crystal  symmetry  case  experimental value  theory  remark  result
Ga₆P₅Sb  Cm  (010)-oriented surface, 11.7 Å thick layer  -  LDA  doubtful: it includes the strain energy of another functional's geometry  γ_surf 1.00 J/m²
RbKPtTe2  Imm2  (100) surface, 8.0 Å film  -  vdW-DF2  doubtful: it includes the strain energy of another functional's geometry  γ_surf 0.62 J/m²
Te  P3₁21  -  band gap 0.33 eV (0 K)  HSE06  -  theoretical smallest direct gap 0.831 eV
SrLaIr₂Ga₂  P3̄m1  platinum incorporated on the iridium sublattice, site fraction 1/8  -  r²SCAN+SOC  -  density of states N(E) averaged over approximately E_F ± 0.4 eV 0.556 states/eV per atom
rhombohedral CrCl3  R-3  sheet, 2 layers  -  r²SCAN+rVV10  doubtful  electron band mass 5.13 m_0
WMo₃P₆As₂  Cm  -  -  HSE06  -  density of states N(E) averaged over approximately E_F ± 0.4 eV 0.129 states/eV per atom
SrMgZn  P4/nmm  (101)-oriented surface, 7.9 Å thick layer  -  r2SCAN  -  density of states N(E) averaged over approximately E_F ± 0.2 eV 0.737 states/eV per atom
RbNbS3  Cm  As substituting for S (site 3 of 4), 1 in 18  -  LDA  -  theoretical largest spacing between adjacent energy levels near the Fermi level 0.584 eV; theoretical HOMO-LUMO gap 0.249 eV